Ti2ZrHfMg4O12 (R3, #146) was studied in N12, where its volume equals 10.5 Å³/atom.
Within HISS, a slab cut parallel to the (100) plane of InZnAu4Sr (about 7 Å thick, with Cu for the outermost Au) (remark: doubtful) is found to have a DOS within ~0.2 eV of EF of 0.267 states/eV per atom.
Within PET-OMat-S (machine-learned potential), HgAg7Sc2Y2 (P1, #1) is found to have an elastic Debye temperature θD of 236.7 K.
V2TaNbO8 (Cmm2) was studied in HSE, where its largest single-site spin moment (m_max) equals 1.857 μ_B.
Within HSE, a (010) slab of Al2In2PSb3 (Cm, #8) (6.6 Å film) is found to have a surface energy σ of 0.58 J/m2.
Within r2SCAN+rVV10, a (110) slab of Mn4YSi2 (Cmmm, #65) (14.7 Å film) is found to have a work function Φ of 5.09 eV.
A (110) slab of AlY4Se2 (Cmcm, #63) (7.6 Å film) was studied in optPBE-vdW, where its work function Φ equals 3.44 eV.
Pt3CuRuTa (R3m, #160) was studied in MACE-MPA-0 (machine-learned potential), where its maximum zone-centre phonon frequency ω_max of the modelled cell equals 327.3 cm⁻¹.
The neutral Pt vacancy (V_Pt) in Pt2RhB (Pmmn, #59) (32-atom cell) was studied in rev-vdW-DF2, where its DOS within ~0.4 eV of EF equals 0.709 states/eV per atom.
A (11-20) slab of AuV4SiC2 (P-6m2, #187) (5.8 Å film) was studied in r2SCAN+SOC, where its work function Φ equals 4.15 eV.
Within MACE-MPA-0 (machine-learned potential), the (001) surface of Ta2WMo8 (C2/m) (6.8 Å film) is found to have a surface energy σ of 3.36 J/m2.
Within mBEEF, a (11-20) slab of Zn2CdSTe2 (P3m1, #156) (6.4 Å film) is found to have a CBM depth below vacuum of 3.74 eV.
Within N12-SX, a (010) slab of GaIn4As3Sb2 (Cm, #8) (4.4 Å film) is found to have a calculated E_gap of 1.95 eV.
The neutral In vacancy (V_In) (11-fold site) in In2Cu (I41/acd, #142) (24-atom cell, Cu-rich) was studied in SOGGA (remark: doubtful: it includes the strain energy of another functional's geometry), where its E_f equals 1.34 eV.
Within HSE, a (001) slab of AuPd3Cr (C2/c, #15) (9.0 Å film) (remark: not the ground state) is found to have a DOS within ~0.2 eV of EF of 0.257 states/eV per atom, a spin polarization near EF of 21.90 % and a largest single-site spin moment (m_max) of 3.853 μ_B.
Tl substituting for Ge in GeAs2Te4 (R-3m) (1 in 4) was studied in r²SCAN (remark: doubtful: it includes the strain energy of another functional's geometry), where its ΔE_sub equals -0.09 eV.